First-principles data

Calculations on the neutral Pt_{i} defect in Sr4PtAg [P4/mmm] (supercell of 24 atoms) with HSEsol yield a density of states within about 0.4 eV of the Fermi level of 0.458 states/eV per atom.
Calculations on the neutral V_{C} defect in La9In3C2 [P-3m1] (supercell of 28 atoms) with r2SCAN meta-GGA yield a density of states within about 0.4 eV of the Fermi level of 0.879 states/eV per atom.
Calculations on the neutral Ga_{C} defect in Ti2GaC [R-3m] (supercell of 28 atoms) with DFT (PBEsol) yield a density of states within about 0.4 eV of the Fermi level of 0.465 states/eV per atom.
Calculations on Ir3Te2 [R32] with DFT (PBEsol) yield a density of states within about 0.4 eV of the Fermi level of 0.814 states/eV per atom.
Calculations on the Ni_{Ir} defect in Hf2TaIr [P4/mmm] (sublattice concentration 1/8) with DFT (PBEsol) yield a density of states within about 0.4 eV of the Fermi level of 0.844 states/eV per atom.
With DFT (PBEsol), we obtain for the neutral Si_{C} defect in Ge2SiC [R3m] (supercell of 28 atoms) a density of states within about 0.4 eV of the Fermi level of 0.159 states/eV per atom.
With r2SCAN meta-GGA, we obtain for the neutral Ag_{Ba} defect in Ba2AgAuSb2 [P-6m2] (supercell of 24 atoms) a density of states within about 0.4 eV of the Fermi level of 0.164 states/eV per atom.
With r2SCAN+SOC, we obtain for the neutral V_{B} defect in YPd3AuB [P-31m] (supercell of 36 atoms) a density of states within about 0.4 eV of the Fermi level of 0.344 states/eV per atom.
With SG4, we obtain for the neutral V_{N} defect in Ti4ZnN2 [Cmcm] (supercell of 42 atoms) a density of states within about 0.4 eV of the Fermi level of 0.531 states/eV per atom.
Calculations on V12NiSi3 [Pmmm] with DFT (PBEsol) yield a density of states within about 0.4 eV of the Fermi level of 1.176 states/eV per atom.
Calculations on the Pb_{Pd} defect (11-fold site) in hexagonal Pd2Ge [P-62m] (16.7% Pb substitution) with HSE12s+SOC yield a density of states within about 0.4 eV of the Fermi level of 0.289 states/eV per atom.
Calculations on the Hf_{U} defect in USi3 [Pm-3m] (25% Hf substitution) with HSE06 hybrid DFT yield a density of states within about 0.4 eV of the Fermi level of 0.451 states/eV per atom.
Calculations on Pu2AsP [P4/mmm] with HSE12s yield a density of states within about 0.4 eV of the Fermi level of 0.591 states/eV per atom, a spin polarisation near the Fermi level of 92.36 % and a largest spin moment on one atom of 4.779 μB.
Calculations on the Si_{Sn} defect (site 3 of 3) in Ru5Sn7 [I4mm] (sublattice concentration 1/21) with DFT-LDA yield a density of states within about 0.4 eV of the Fermi level of 0.721 states/eV per atom.
Calculations on Li6La2Ag7Au [Pm] with r2SCAN meta-GGA yield a density of states within about 0.4 eV of the Fermi level of 0.407 states/eV per atom.
With DFT (PBEsol), we obtain for a neutral Au vacancy in La2PtAuZn4 [Amm2] (32-atom cell) a density of states within about 0.4 eV of the Fermi level of 0.584 states/eV per atom.
With DFT (PBEsol), we obtain for TiVMo2N4 [P3m1] a density of states within about 0.4 eV of the Fermi level of 0.506 states/eV per atom.
With HSEsol, we obtain for the neutral Cu_{Si} defect in TiCuGeSi [P4/nmm] (supercell of 32 atoms) a density of states within about 0.4 eV of the Fermi level of 0.378 states/eV per atom.
Calculations on Co2SiGe3 [Pn-3m] with DFT (PBEsol) yield a density of states within about 0.4 eV of the Fermi level of 0.469 states/eV per atom, a highest zone-centre vibration of the computed cell of 286.6 cm⁻¹ and an energy of mixing from CoSi2 and CoGe2 in the Fm-3m structure of 33.50 meV/atom.
Calculations on the neutral V_{W} defect in Nb2WCrC2 [P4mm] (supercell of 24 atoms) with DFT (PBEsol) yield a density of states within about 0.4 eV of the Fermi level of 0.500 states/eV per atom.
Calculations on La4AlInO [I4mm] with DFT (PBEsol) yield a density of states within about 0.4 eV of the Fermi level of 0.972 states/eV per atom, a shear modulus (Hill average) of 15.71 GPa, a Young's modulus (Hill average) of 43.09 GPa, a highest zone-centre vibration of the computed cell of 352.6 cm⁻¹, an energy of mixing from La4Al2O and La4In2O in the I4/mmm structure of 0.950 meV/atom and a Poisson's ratio (Hill average) of 0.372.
Calculations on Sb substituting for P (site 3 of 3) in Ca2AgCu3P4 [P-4m2] (12.5% Sb) with r2SCAN meta-GGA yield a density of states within about 0.4 eV of the Fermi level of 0.343 states/eV per atom.
With rev-vdW-DF2, we obtain for CaAuBi [Cmc21] a density of states within about 0.4 eV of the Fermi level of 0.234 states/eV per atom.
With vdW-DF, we obtain for HfZrTa2Te8 [P-3m1] a density of states within about 0.4 eV of the Fermi level of 0.475 states/eV per atom.